Calculated properties

With DD-r²SCANH with spin-orbit coupling, we obtain for GaRhO3 in R3c a calculated energy band gap of 3.10 eV.
Calculations on PdAu₂ in I4/mmm with isotropic Eliashberg theory in r²SCAN yield an isotropic Eliashberg T_c (r2SCAN) of 0.0 K.
Calculations on Li₃(NO₂)(NO₃)₂ in P1 with r²SCAN+D4 yield a volume of 10.2 Å3/atom.
With r²SCAN+rVV10, we obtain for Zn3SbBr3 in R3m a magnetic moment per atom of 0.00 Bohr magnetons per atom.
Calculations on IrZnGa₂ in Fm3̄m with DFT-r2SCAN yield a D_calc of 11.43 g/cm3, a decomposition energy (negative if stable) of 373 meV atom⁻¹, an E_coh of 3.63 eV/atom and a DOS at E_F of 0.45 per eV per atom.
With DFT-r2SCAN, we obtain for Y₂Rh₉Zn₈ in R3̄m a D_calc of 9.03 g/cm3, an E_coh of 4.07 eV/atom and a DOS at E_F of 0.623 per eV per atom.
Calculations on NaIO₃ in R3c with DFT-r2SCAN yield an optical permittivity ε_opt of 3.36, a lowest zone-centre optical mode frequency of 93 cm⁻¹, a maximum phonon frequency ω_max at Γ (with NAC) of 816 cm⁻¹ and a mean polar phonon frequency of 175 cm⁻¹.
Calculations on ZrNiSb in P63mc with DFT-r2SCAN yield a volume of 18.4 Å3/atom.